1. AlB2-type manganese diboride [P6/mmm], [1-100], [0001] shear strain component = +3.38%: HSE06 hybrid DFT computed VBM–CBM gap 0.00 eV; vs experimental value: unstrained MnB2 (P6/mmm): band gap = 0 eV (a metal, no gap)
2. AlO8RbSe2 [P-3m1], at 4 GPa: optB88-vdW computed VBM–CBM gap 3.24 eV
3. CsHP [C2/m], same cell size and shape as CsAsH: r2SCAN50 computed lowest direct band-gap energy E_dir 3.663 eV
4. α-niobium dioxide [I41/a]: PET-OMat-S (machine-learned potential) G_Hill 91.84 GPa, VRH Young's modulus 241.6 GPa, second-order elastic constant C11 429.2 GPa, second-order elastic constant C12 68.87 GPa, second-order elastic constant C13 157.6 GPa, second-order elastic constant C33 337.9 GPa; vs experimental value: shear modulus = 97.7 GPa (tetragonal, 298 K, Hill average from single-crystal constants, ultrasonic pulse), C11 = 433 GPa (low-temperature phase (distorted rutile), at low temperature), C12 = 93 GPa (low-temperature phase (distorted rutile), at low temperature), C13 = 171 GPa (low-temperature phase (distorted rutile), at low temperature), C33 = 388 GPa (low-temperature phase (distorted rutile), single crystal, low temperature)
5. Mg2Pd3Pt9Sc2 [Cm], Cm chemical order, 42% hetero-pairs: BEEF-vdW (remark: doubtful: it includes the strain energy of another functional's geometry) enthalpy of formation -0.75 eV/atom
6. BaNbP2 [R-3m]: HSE06 hybrid DFT lowest zone-centre optic mode frequency (negative when imaginary) 88.81 1/cm
7. Ta3Ti2V3 [Immm]: r2SCAN meta-GGA volume per atom 16.1 Å^3/atom
8. B2MgMn2 [I4/mmm]: TM volume per atom 9.8 Å^3/atom
9. CdSb2 [Pa-3]: r2SCAN meta-GGA volume per atom 29.3 Å^3/atom
10. AlLaO6Pt [P312], (10-10) biaxial strain, ε∥ = -3%, ε⊥ = 0: r2SCAN meta-GGA N(E) within ~0.2 eV of EF 0.847 states/eV per atom, strain-induced change in total energy 25.34 meV atom⁻¹, average in-plane normal stress (+ tensile, − compressive) -10.71 GPa
11. antimony sulfide (Sb2S3) [R-3c], at 1 GPa: r2SCAN meta-GGA CBM effective mass 0.26 m0
12. Ca3CdS4 [Pmmm]: r2SCANh computed VBM–CBM gap 3.31 eV
13. La2O2Y [I4/mmm], uniaxial strain ∥ [100]: +2.4%: HSE06 hybrid DFT computed VBM–CBM gap 0.00 eV
14. Hf2Zr3N4 [P-3m1]: DFT (PBEsol) (remark: doubtful) N(E) within ~0.2 eV of EF 0.496 states/eV per atom
15. AgGa4Ni [P4/mmm]: MS2 computed VBM–CBM gap 0.00 eV
16. AuCuGa2La [P4/nmm], -0.5% equibiaxial strain in (001): PBEsol+D3(BJ) N(E) within ~0.2 eV of EF 0.594 states/eV per atom